crystal; space group; case; method; result
Sc3SnN2; P63/mmc; (20-21) surface; r²SCAN; E_surf 1.43 J m⁻²
Al6C3N2; R-3m; (0001) facet; r²SCAN; workfunction 3.64 eV
CrPd16Si15; Cm; -; r²SCAN; "calculated density 7.63 g cm⁻³; E_compound − E_competing phases 57 meV/atom; atomisation energy per atom 4.83 eV atom⁻¹; total DOS at the Fermi energy 0.24 per eV per atom"
spiroffite (Mn2Te3O8); -; -; HSE06; theoretical bandgap energy 3.93 eV
ReGa26As27; F-43m; -; HSE06; theoretical bandgap energy 0.92 eV
Zn2Ga2O5; R3m; -; r²SCAN; E_form -1.83 eV atom⁻¹
Ti3GeO7; P21/m; -; r²SCAN; E_form -2.89 eV atom⁻¹
aluminium monosulfide; P63/mmc; (0001) facet; r2SCAN+rVV10; ionisation energy 6.21 eV
ordered Sc1.5Al0.5N; P63/mmc; -; r²SCAN; E_form -1.57 eV atom⁻¹
Li24CrNb7O28; P1; -; HSE06; theoretical bandgap energy 1.41 eV
Mg5ZrPd6; Immm; -; r²SCAN; E_form -0.71 eV atom⁻¹
Ru5Ir3; Pmm2; (021) facet; r²SCAN; E_surf 3.00 J m⁻²